Calculated properties

rev-vdW-DF2 gives the band of the antisymmetric Si-O stretch of O bonded to two Si (one mode per cell) at the reacting site after the step O-H* + SiMe3(NMe2) → O-SiMe3* + HNMe2 on α-quartz SiO2(10-10) surface with 7.6 vicinal silanols/nm² (cell area 1.3 nm²) (remark: such values missed their lab check in r2SCAN+rVV10; the product may have lower forms) a vibrational frequency in the harmonic approximation of 972 cm⁻¹.
DD-PBE0 on HSE06 geometries gives the complex formed by a Ga-for-Al substitution and a Zn-for-Al substitution (GaAl–ZnAl) in α-aluminum(III) oxide (spin-1/2 center with charge 0 and roughly C1 symmetry) (remark: HSE06, which gave the structure, may spread the hole too far) a spin population summed over all Al atoms of -0.02 electrons, a spin population summed over all Ga atoms of 0.00 electrons, a spin population summed over all O atoms of 0.98 electrons and a spin population summed over all Zn atoms of 0.04 electrons.
DFT-r2SCAN predicts that interstitial Ar diffusion in hexagonal tantalum(III) nitride (TaN) (P-6m2, No. 187) (in its equilibrium configuration Ar kicks out a host N and occupies its site, at the rate-limiting transition state for 3D diffusion, Ar coordinated by 3 N and 4 Ta, host N displaced off-lattice) has a vibrational quantum of Ar for the lower of two modes orthogonal to the reaction coordinate (rigid host) of 51 meV and an upper local-mode energy ħω_⊥ of argon transverse to the path (frozen host) of 69 meV.
PBEsol ΔSCF on r2SCAN+rVV10 geometries predicts that a C atom (bonded to H, 2 C and Pt, and to Zr of the surface) of intact adsorbed Pt(MeCp)Me3 on (-111)-oriented monoclinic ZrO2 after surface hydroxylation (4.5 × 10¹⁴ OH/cm² in bridging sites) (θ = 0.75 nm⁻²) (remark: its lab check passed, but had no case like this) has a C 1s binding energy (referenced to the vacuum level of the adsorbate-free surface, calibrated to one measured line) of 289.27 eV.
LC-ωPBE-D3(BJ)/SMD//B3LYP-D4 with no outer waters gives the aqueous equilibrium [VO(H2O)5]²⁺ + H3SiO4⁻ ⇌ [VO(H3SiO4)(H2O)4]⁺ + H2O (ligand, in any protonation state: silicate) (remark: the same calculation in ωB97M-V/SMD missed its lab check; the method's mean absolute error on like measurements is 10.4 log units) a log10 of the complex formation constant at 25 °C of 17.6.
r2SCAN ΔSCF gives a Zn atom (neighbours O at 1.98, 1.99, 1.99 and 2.03 Å; nearest metal Ga at 3.06 Å) in amorphous Ga-Zn oxide (Ga:Zn = 5:1) (defect-free, quenched sample 3) (remark: not checked against measurements; a learned potential made the glass) a Zn 2p XPS binding energy shift vs. the mean over Zn atoms in the defect-free film of -0.03 eV.
ωB97M-V/SMD//B3LYP-D4 with no outer waters predicts that aqueous [Y(C2H4O7P2)(H2O)4]⁻ (capped trigonal prismatic, singlet, ligand bound by 3 phosphoryl O, protonated at alcohol O; ligand, in any protonation state: 1-hydroxyethane-1,1-diphosphonate) has an ε_HOMO of -9.280 eV, a LUMO level (possibly a diffuse orbital) of 0.557 eV, a continuum solvation free energy ΔG_solv of -683.0 kJ/mol and an electric dipole moment with respect to the center of mass of 33.31 D.
DFT-HSE06 gives an Al vacancy near the interface of pseudomorphic Al0.5Ga0.5N on GaN(0001) (6.0 Å into the Al0.5Ga0.5N from interface 2, the N face, (000-1), of GaN against Al0.5Ga0.5N, at a site bonded to 4 N) (remark: one site in one model; a metastable level; the defect moves or rebonds away from this site; not converged with the cell's size; this method missed its lab check) a defect transition level (+3/+2) above EV of GaN of 0.89 eV, an EC − Et (+3/+2, GaN) of 2.32 eV, a defect transition level (+3/+2) above EV of Al0.5Ga0.5N of 1.36 eV and an EC − Et (+3/+2, Al0.5Ga0.5N) of 2.79 eV.
RPBE on rescaled r2SCAN geometries gives a freestanding [100]-oriented nanowire, 0.98 nm in diameter, of orthorhombic platinum monosilicide (PtSi) (Pnma, No. 62) (Pt14Si14 per period, 28 atoms in total) (remark: not checked against measurements; partly reconstructed from the ideal cut) an E − E_bulk per atom at 0 K of 0.435 eV atom⁻¹ and a (E − E_bulk)/A at 0 K (A the nominal surface area) of 1.10 J/m².
r2SCAN+rVV10//rev-vdW-DF2 gives CH3CH(CH3)NH2(ads) → CH3CH(CH3)NH(ads) + H(ads) on Al-terminated NiAl(100) (remark: not checked against measurements) a reaction energy at infinite separation of the adsorbed species of -1.02 eV.
transition-state theory on rev-vdW-DF2//r2SCAN+rVV10 predicts that the reaction O-H* + O-SiCl3* → (O)2SiCl2* + HCl (later ligand exchange; following O-H* + SiCl4 → O-SiCl3* + HCl; the grafted Si is bonded to two O and one OH of the surface) on hydroxylated monoclinic HfO2(001), with 7.6 bridging OH per nm² (1.06 nm² cell) (remark: r2SCAN+rVV10 missed its lab check on barriers; the forward barrier counts from a state in which a bond has already changed; the products lie above the transition state) has a log10 of the rate constant of crossing the barrier from an intermediate in s⁻¹, 100 °C of 3.9, a log10 of the rate constant of crossing the barrier from an intermediate in s⁻¹, 200 °C of 5.8, a log10 of the rate constant of crossing the barrier from an intermediate in s⁻¹, 300 °C of 7.1 and a log10 of the rate constant of crossing the barrier from an intermediate in s⁻¹, 400 °C of 8.0.
HSE06 on r2SCAN geometries gives BN in the cubic F-43m structure with 6.25% of the N atoms replaced by Si (5.3×10²¹ cm⁻³) (regular array of uncharged dopant atoms, r2SCAN-optimized cell of the undoped host, site point group -43m, spin-orbit effects omitted) (remark: not checked against measurements; another form is close in energy, and other methods may prefer it; its carriers are neither clearly free nor bound; the valence band edge is ill-defined) a calculated centroid of the second-lowest majority-spin impurity band in the band gap, measured from the valence band maximum of 1.56 eV, a calculated bottom of the second-lowest majority-spin impurity band in the gap above the valence band edge of 1.22 eV, a calculated top of the second-lowest majority-spin impurity band in the band gap, measured from the valence-band maximum of 1.90 eV, an occupation fraction of the 2nd-lowest majority-spin gap-state band of 100 %, a Si projection of the second majority-spin impurity band up from the bottom of the gap of 24 % and a projection of the second-lowest majority-spin in-gap impurity band onto the atoms adjacent to Si of 30 %.
DD-PBE0 on HSE06 geometries predicts that Cu on Ge's site in diamond-cubic Ge (Fd-3m) (at the measured lattice, charge -2, spin 1/2, about Cs symmetry, nucleus: Ge with 1 Cu at 2.35 Å and 3 Ge at 2.44 to 2.46 Å, with the most spin) (remark: probably depends on the cell's size; sensitive to the k-mesh) has a ∫(ρ↑ − ρ↓) dV over the atom's Voronoi cell of 0.140 electrons.
PBE0-D3(BJ)/SMD//B3LYP-D4 predicts that the aqueous-phase oxidation of Ga(OH)2(H2O)-AsH2 (a model cluster for GaAs) with Cl2 at the Ga-As bond (multistep oxidation in 1 M etchant with 3 extra explicit solvent waters) (remark: this method missed its lab check; the change with temperature is unreliable; rough, as its top isn't a saddle; the metal has fewer neighbors than in many solids, so may react far more easily than its film; the metal may hold too few waters; ωB97M-V's barriers on metals are below measured ones) has a log10 of the per-bond transition state theory rate in s⁻¹ at 80 °C in 1 M etchant of 10.4.
a mean-field microkinetic model on r2SCAN+rVV10//rev-vdW-DF2 (worse than guessing on published processes) gives thermal ALD of CuAl on Al/Cu-terminated η2-CuAl(001) (axes b < c < a) from [Cu(Me-amd)]2, then AlH(CH3)2 (doses: 10 Pa for 2 s then 100 Pa for 10 s, with 5 s purges, Me-amd: N,N'-dimethylacetamidinate) (remark: this model missed its lab check; growth from the precursor alone may be false; the precursor already loosens a ligand as it lands; the model has no sink for the precursor's carbon, so any that stays limits growth; the cycles deposit an excess of the co-reactant's metal, off the film's composition, with solid AlN favoured; the co-reactant alone keeps depositing its own metal) a net Al growth per cycle at 200 °C of 300 atoms/nm², a net Cu growth per cycle at 200 °C of 5.4 atoms/nm², a net Al growth per cycle at 300 °C of 37000 atoms/nm² and a net Cu growth per cycle at 300 °C of 3.0 atoms/nm².
binary-encounter-Bethe (BEB) theory on G0W0 levels//ωB97X-D3(BJ) predicts that gaseous Co(MeCp)(C4H6) (name: (butadiene)(methylcyclopentadienyl)cobalt) (remark: not checked against measurements) has an electron-impact ionisation rate coefficient for Maxwellian electrons at kT = 2 eV of 1.4e-15 m³/s, an electron-impact ionisation rate coefficient for Maxwellian electrons at kT = 3 eV of 8.3e-15 m³/s, an electron-impact ionisation rate coefficient for Maxwellian electrons at kT = 5 eV of 4.5e-14 m³/s and an electron-impact ionisation rate coefficient for Maxwellian electrons at kT = 10 eV of 2.1e-13 m³/s.